HSE run on rhombohedral Sc2GeTe (R3m) finished: density of states within about 0.2 eV of the Fermi level = 0.135 states/eV per atom
GGA-PBEsol run on tetragonal NiTe (nickel monotelluride) (I4/m), (100) slab, slab thickness = 9.0 Å finished: density of states within about 0.2 eV of the Fermi level = 0.589 states/eV per atom
r2SCAN+rVV10 run on Mn2ZrGe2 (I4/mmm) finished: density of states within about 0.2 eV of the Fermi level = 0.469 states/eV per atom, spin polarisation near the Fermi level = 3.13 %, largest spin moment on one atom = 2.707 μB
r²SCAN run on (10-10) trigonal PdAuIn2 surface (P-3m1), slab thickness = 10.9 Å finished: density of states within about 0.2 eV of the Fermi level = 0.452 states/eV per atom
HSE run on ScPtIn2 (Cmcm), (001) surface, 15.1 Å film finished: density of states within about 0.2 eV of the Fermi level = 0.339 states/eV per atom
GGA-PBEsol run on (100) tetragonal Zr6AuAg surface (I4/mmm), slab thickness = 9.0 Å finished: density of states within about 0.2 eV of the Fermi level = 1.296 states/eV per atom
WC run on hexagonal Mn5Rh (P-62m) finished: density of states within about 0.2 eV of the Fermi level = 1.223 states/eV per atom
r²SCAN run on (11-20) rhombohedral Ti6GaN surface (R-3), slab thickness = 3.8 Å finished: density of states within about 0.2 eV of the Fermi level = 1.216 states/eV per atom